First-principles data

[r²SCAN] BaPd2SnS4 (space group I-42m): bare conduction-electron plasma energy E_p = 1.73 eV, lowest principal unscreened plasma frequency = 1.22 eV, lowest-energy plasmon = 14.56 eV, fraction of incident sunlight absorbed by an opaque specimen = 67 %, visible light transmittance of a 10 nm film = 58 %, hyperbolic bandwidth = 0.00 eV